Simulation summary

* the reaction C2H6* → C2H5* + H* on N-terminated ε-TaN(10-11): rev-vdW-DF2 transition-state C–H bond length for the bond being broken 1.45 angstrom, absolute value of the transition-state imaginary frequency, frozen slab 1006 1/cm, q_ads(TS), net Bader charge -0.37 e, zero-point energy correction to the forward activation energy -0.14 eV
* baddeleyite-type hafnia, indium-vacancy pair (In_{Hf}–V_{O}), charge 0, spin 1/2, on the O site with 3 Hf at a mean 2.08 Å, about C1 symmetry, nucleus: In with 5 O at 2.12 to 2.32 Å, part of the defect and with the most spin: DD-PBE0 on HSE06 geometries (remark: this charge is never the stable one; the isotropic part lacks core polarization) ¹¹⁵In isotropic hyperfine constant 2920 MHz, ¹¹⁵In dipolar hyperfine coupling T (A∥ = A_iso + 2T) 72.3 MHz
* θ-aluminum oxide (C2/m, no. 12), Ga_{i} migration, path: the lowest for long-range travel along one line, charge +1: HSE06 hybrid DFT (remark: a rival form or path lies close; not checked against measurements) ΔP_min, lowest principal value of the transition-state elastic dipole tensor less the orientational average of the ground-state one (P > 0 for expansion) -12.2 eV, intermediate principal value of the saddle-point elastic dipole tensor relative to the orientation-averaged ground state (positive = expansive) 0.1 eV, max. principal value of the migration dipole tensor, transition state minus orientational average of the ground state (> 0 for expansion) 5.5 eV
* aqueous conversion of [MoO3(H3SiO4)2(H2O)]²⁻ (distorted octahedral, singlet, ligand bound by 2 O, protonated at O ×6) to [MoO3(H3SiO4)2]²⁻ (trigonal bipyramidal, singlet, ligand bound by 2 O, protonated at O ×6), balanced by liquid water; ligand, in any protonation state: silicate: ωB97M-V/SMD//B3LYP-D4 with no outer waters (remark: not checked against measurements) ΔG° at 25 °C -5.1 kJ mol⁻¹